Q: What does DFT-r2SCAN give for Y2Al3Sn4 (Cmce, orthorhombic)?
A: The volume is 23 Å³/atom.

Q: What does DFT-r2SCAN give for Cs2LiInF6 (Fm-3m, cubic)?
A: The electron density of states mass is 0.69 m_e, the effective density of conduction states at 300 K is 1.4e+19 per cm³, the distance to the next conduction band is 2.95 eV, the hole mass is 5.0 m_e, the hole density of states mass is 25 m_e and the effective density of valence states at 300 K is 3.2e+21 per cm³.

Task: estimate the DFT-r2SCAN result for Ca3LaZn4 (P4/mmm, tetragonal).
Answer: formation energy -0.3 eV/atom

Task: estimate the DFT-r2SCAN result for La2Zn3In2 (C2/m).
Answer: mean Bader charge (La) 1.33 e, mean Bader charge (Zn) -0.47 e and mean Bader charge (In) -0.63 e

Task: estimate the DFT-r2SCAN result for Sr3MgPdO6 (R-3c).
Answer: gap slope with pressure 16.0 meV/GPa, calculated gap slope with log volume -1.89 eV, calculated least direct gap slope with log volume -1.61 eV and hydrostatic bulk modulus 118 GPa

Q: What does DFT-r2SCAN give for AgCo4Se8 (F-43m, cubic)?
A: The states at the Fermi level per eV per atom of its element (Ag 4d) is 0.26, the states at the Fermi level per eV per atom of its element (Co 3d) is 0.74 and the states at the Fermi level per eV per atom of its element (Se 4p) is 0.62.

Task: estimate the DFT-r2SCAN result for K3Na2TlF9 (P-3m1, trigonal).
Answer: net magnetic moment 0.1 μB/atom

Q: What does DFT-r2SCAN give for Ca2IrPtSn4 (Amm2, orthorhombic)?
A: The nearest neighbours (Ir–Sn) is 2.74 Å, the nearest neighbours (Pt–Sn) is 2.78 Å, the nearest neighbours (Ca–Ir) is 3.04 Å and the nearest neighbours (Ca–Pt) is 3.04 Å.

Q: What does DFT-r2SCAN give for SrCu2BS4 (I-42m)?
A: The shear modulus is 36.6 GPa, the Young's modulus is 95.0 GPa, the Poisson ratio is 0.30, the density is 4.19 g/cm³, the hydrostatic bulk modulus is 73.6 GPa and the universal anisotropy index is 0.59.

Task: estimate the r2SCAN+rVV10 result for Cs3UNp2Se6 (C2/m, monoclinic).
Answer: formation energy -1.7 eV/atom

Task: estimate the DFT-HSE06 result for Sr3Cu2O6 (I4/mmm, tetragonal).
Answer: sizes of the largest moments within atomic spheres (Cu) 0.89 μB and sizes of the largest moments within atomic spheres (O) 0.38 μB

Q: What does DFT-r2SCAN give for Mg7Cu (P-6m2, hexagonal)?
A: The mean Bader basin volume (Mg) is 11.3 Å³ and the mean Bader basin volume (Cu) is 43.0 Å³.

Task: estimate the DFT-r2SCAN result for FrEuO2 (P63/mmc).
Answer: energy above hull 0.0 meV/atom, density 8.40 g/cm³ and formation energy with spin-orbit coupling -2.400 eV/atom

Q: What does DFT-r2SCAN give for ZnRuSbO6 (P42nm, tetragonal)?
A: The mean spins with what they induce (Ru) is 3 μB.

Task: estimate the DFT-r2SCAN result for MnNi4Zn (C2/m).
Answer: shear modulus 71.7 GPa, Young's modulus 190 GPa, Poisson ratio 0.32, density 8.65 g/cm³, hydrostatic bulk modulus 176 GPa and universal anisotropy index 1.9

Q: What does DFT-r2SCAN give for SrNiCuGa (R3m, rhombohedral)?
A: The plasma frequency is 5.52 eV, the rms Fermi velocity is 6.90 ×10⁵ m/s, the resistivity times mean free path is 12.0 ×10⁻¹⁶ Ω m², the lowest plasma frequency is 2.70 eV, the highest plasma frequency is 6.49 eV and the resistivity times mean free path along best axis is 8.96 ×10⁻¹⁶ Ω m².

Q: What does DFT-r2SCAN give for Nb3Fe2 (P4/mmm, tetragonal)?
A: The states at the Fermi level per eV per atom of its element (Nb 4d) is 0.81 and the states at the Fermi level per eV per atom of its element (Fe 3d) is 0.54.

Q: What does DFT-r2SCAN give for ScV2Pd9 (P4/mmm, tetragonal)?
A: The electrons per atom (filled shells, Sc 3d) is 1.7, the band centre from the Fermi level (filled shells, Sc 3d) is -2.81 eV, the electrons per atom (filled shells, V 3d) is 3.6, the band centre from the Fermi level (filled shells, V 3d) is -2.05 eV, the electrons per atom (filled shells, Pd 4d) is 9.3 and the band centre from the Fermi level (filled shells, Pd 4d) is -3.05 eV.

Task: estimate the DFT-r2SCAN result for Ba2SbO5 (Pnma, orthorhombic).
Answer: states at Fermi level with spin-orbit coupling 0.47 per eV per atom

Q: What does DFT-r2SCAN give for In4GaSn (P4/mmm, tetragonal)?
A: The formation energy is 0.1 eV/atom.

Experimentally, PbS (Fm-3m) has a pressure slope of the gap of -91.5 meV/GPa (conduction minimum at L). Experimentally, PbS (galena, Fm-3m) has a bulk modulus of 52.88 GPa (298 K).
Q: What does r2SCAN+rVV10 give for PbS (P63/mmc, hexagonal)?
A: The gap slope with pressure is -50.9 meV/GPa, the calculated gap slope with log volume is 2.37 eV, the calculated least direct gap slope with log volume is 1.65 eV and the hydrostatic bulk modulus is 46.6 GPa.

Q: What does DFT-r2SCAN give for Zr2CuAl3 (R-3m, rhombohedral)?
A: The net magnetic moment is 0.2 μB/atom.

Q: What does DFT-r2SCAN give for BaAgO2 (Cmcm, orthorhombic)?
A: The mean Bader basin volume (Ag) is 18.8 Å³, the mean Bader basin volume (Ba) is 24.1 Å³ and the mean Bader basin volume (O) is 14.7 Å³.

Q: What does DFT-r2SCAN give for CaPt6Ga12 (R-3m, rhombohedral)?
A: The states at the Fermi level per eV per atom of its element (Ca 3d) is 0.085, the states at the Fermi level per eV per atom of its element (Pt 5d) is 0.11, the states at the Fermi level per eV per atom of its element (Ga 4s) is 0.045 and the states at the Fermi level per eV per atom of its element (Ga 4p) is 0.14.